Relaxed structures from a DFT study of Au on Si's site next to interstitial Li in Si (Fd-3m)

They can include metastable forms, forms that only their symmetry keeps from distorting, and reference structures, such as a clean host or a free molecule. Many lattices were held, and may come from another functional. Learned potentials proposed many of the starting structures, and made any amorphous part.

A supercell with the defect (1 Au, 1 Li and 215 Si atoms), relaxed in HSE06:
217
Lattice="16.3327 0 0 0 0 16.3327 0 -16.3327 0" pbc="T T T"
Si 8.879 -12.914 0.64
Si 0.664 -15.658 0.686
Au 6.249 -15.683 0.722
Si 11.569 -15.654 0.681
Si 3.325 -12.879 0.705
Si 14.282 -12.928 0.678
Si 0.658 -10.187 0.667
Si 6.131 -10.211 0.679
Si 11.583 -10.191 0.675
Si 3.404 -7.483 0.681
Si 8.844 -7.485 0.682
Si 14.295 -7.486 0.68
Si 0.667 -4.775 0.69
Si 6.124 -4.757 0.69
Si 11.589 -4.786 0.686
Si 3.357 -2.064 0.715
Si 8.896 -2.068 0.726
Si 14.285 -2.046 0.685
Si 4.638 -14.365 1.988
Si 10.193 -14.302 2.032
Si 15.638 -14.291 2.042
Si 7.491 -11.598 2.013
Si 12.923 -11.569 2.04
Si 10.202 -8.855 2.038
Si 4.767 -8.848 2.036
Si 15.644 -8.842 2.045
Si 2.043 -6.127 2.046
Si 7.487 -6.123 2.046
Si 12.936 -6.144 2.047
Si 15.637 -3.415 2.047
Si 12.926 -0.685 2.045
Si 1.988 -11.522 2.066
Si 4.773 -3.397 2.06
Si 10.246 -3.436 2.053
Si 7.542 -0.766 2.109
Si 1.996 -0.7 2.061
Si 6.13 -13.024 3.311
Si 3.36 -15.683 3.418
Si 8.887 -15.701 3.416
Si 14.285 -15.657 3.407
Si 0.668 -12.94 3.409
Si 11.559 -12.94 3.392
Si 3.413 -10.212 3.401
Si 8.837 -10.226 3.392
Si 14.288 -10.212 3.401
Si 0.686 -7.493 3.404
Si 6.125 -7.488 3.403
Si 11.564 -7.498 3.404
Si 3.405 -4.764 3.405
Si 8.853 -4.771 3.412
Si 14.288 -4.78 3.411
Si 0.652 -2.059 3.421
Si 6.164 -2.081 3.438
Si 11.584 -2.056 3.416
Si 7.492 -14.331 4.732
Si 4.771 -11.625 4.713
Si 2.022 -14.301 4.777
Si 12.923 -14.293 4.763
Si 10.202 -11.579 4.755
Si 15.646 -11.57 4.766
Si 2.047 -8.854 4.767
Si 7.485 -8.857 4.756
Si 12.928 -8.853 4.763
Si 4.765 -6.128 4.767
Si 10.208 -6.135 4.768
Si 15.658 -6.133 4.768
Si 2.04 -3.407 4.768
Si 7.486 -3.44 4.8
Si 12.938 -3.415 4.776
Si 4.774 -0.698 4.752
Si 10.241 -0.692 4.791
Si 15.637 -0.686 4.776
Si 0.668 -15.661 6.135
Si 6.124 -15.662 6.115
Si 11.585 -15.659 6.143
Si 3.406 -12.944 6.113
Si 8.834 -12.946 6.103
Si 14.287 -12.934 6.122
Si 0.681 -10.212 6.122
Si 6.124 -10.238 6.095
Si 11.565 -10.215 6.118
Si 3.405 -7.49 6.125
Si 8.844 -7.495 6.125
Si 14.29 -7.49 6.125
Si 0.683 -4.769 6.131
Si 6.128 -4.787 6.147
Si 11.565 -4.77 6.131
Si 8.852 -2.051 6.13
Si 14.288 -2.05 6.141
Si 3.407 -2.043 6.122
Si 4.768 -14.298 7.479
Si 10.201 -14.296 7.477
Si 15.648 -14.292 7.486
Si 2.047 -11.572 7.475
Si 7.486 -11.579 7.473
Si 12.929 -11.57 7.479
Si 4.766 -8.86 7.472
Si 10.21 -8.85 7.482
Si 15.653 -8.849 7.484
Si 2.045 -6.128 7.49
Si 7.489 -6.135 7.496
Si 12.931 -6.127 7.488
Si 4.765 -3.405 7.488
Si 10.207 -3.406 7.495
Si 15.658 -3.407 7.495
Si 2.044 -0.685 7.486
Si 7.487 -0.685 7.483
Si 12.934 -0.686 7.504
Si 3.404 -15.653 8.844
Si 8.843 -15.654 8.846
Si 14.295 -15.652 8.847
Si 0.683 -12.929 8.838
Si 6.124 -12.932 8.841
Si 11.565 -12.931 8.833
Si 3.402 -10.209 8.839
Si 8.844 -10.208 8.835
Si 14.289 -10.208 8.842
Si 0.68 -7.485 8.846
Si 6.123 -7.482 8.843
Si 11.568 -7.486 8.847
Si 6.125 -2.041 8.849
Si 3.405 -4.762 8.85
Si 8.844 -4.764 8.856
Si 14.29 -4.764 8.851
Si 0.687 -2.042 8.853
Si 11.563 -2.043 8.859
Si 2.043 -14.289 10.2
Si 7.486 -14.288 10.206
Si 12.932 -14.288 10.192
Si 4.765 -11.566 10.199
Si 10.212 -11.564 10.192
Si 15.655 -11.566 10.199
Si 2.045 -8.843 10.204
Si 7.491 -8.828 10.187
Si 12.931 -8.844 10.205
Si 4.766 -6.11 10.22
Si 10.21 -6.12 10.21
Si 15.653 -6.123 10.21
Si 2.048 -3.404 10.215
Si 7.485 -3.394 10.219
Si 12.928 -3.402 10.213
Si 4.768 -0.674 10.209
Si 10.201 -0.677 10.217
Si 15.647 -0.684 10.203
Si 6.12 -10.17 11.531
Si 6.131 -15.651 11.575
Si 0.661 -15.639 11.552
Si 11.582 -15.647 11.553
Si 3.398 -12.923 11.565
Si 8.863 -12.928 11.553
Si 14.284 -12.923 11.554
Si 0.679 -10.201 11.561
Si 11.566 -10.202 11.562
Si 3.402 -7.478 11.569
Si 8.844 -7.475 11.567
Si 14.29 -7.481 11.569
Si 0.682 -4.76 11.572
Si 11.565 -4.757 11.575
Si 6.124 -4.734 11.599
Si 3.415 -2.039 11.575
Si 8.836 -2.03 11.588
Si 14.288 -2.04 11.572
Si 4.773 -14.273 12.92
Si 10.234 -14.286 12.911
Si 15.634 -14.287 12.92
Si 2.035 -11.562 12.923
Si 12.932 -11.56 12.92
Si 7.524 -11.491 12.853
Si 4.765 -8.838 12.926
Si 10.213 -8.831 12.924
Si 15.655 -8.839 12.927
Si 2.047 -6.114 12.932
Si 7.486 -6.113 12.938
Si 12.929 -6.118 12.931
Si 10.203 -3.395 12.939
Si 15.647 -3.404 12.93
Si 1.993 -0.705 12.89
Si 12.923 -0.68 12.929
Si 4.772 -3.353 12.987
Si 7.491 -0.652 12.963
Si 6.218 -12.844 14.208
Si 3.333 -15.678 14.252
Si 14.283 -15.65 14.288
Si 8.875 -15.611 14.282
Si 0.651 -12.912 14.272
Si 11.579 -12.921 14.282
Si 3.397 -10.202 14.282
Si 8.864 -10.191 14.288
Si 14.285 -10.194 14.283
Si 0.682 -7.476 14.289
Si 6.124 -7.48 14.292
Si 11.566 -7.473 14.291
Si 3.406 -4.753 14.305
Si 14.288 -4.76 14.294
Si 8.836 -4.746 14.304
Si 0.669 -2.048 14.302
Si 11.56 -2.031 14.3
Si 6.132 -1.953 14.389
Si 1.99 -14.276 15.637
Li 4.823 -14.257 15.626
Si 7.521 -14.23 15.6
Si 4.772 -11.554 15.633
Si 15.634 -11.559 15.647
Si 10.237 -11.547 15.646
Si 2.042 -8.839 15.649
Si 7.487 -8.844 15.648
Si 12.933 -8.831 15.649
Si 12.925 -14.29 15.65
Si 4.768 -6.119 15.659
Si 10.203 -6.118 15.656
Si 15.648 -6.125 15.652
Si 2.02 -3.419 15.662
Si 7.494 -3.377 15.69
Si 12.924 -3.402 15.654
Si 10.194 -0.672 15.663
Si 15.638 -0.681 15.652
Si 4.646 -0.638 15.743
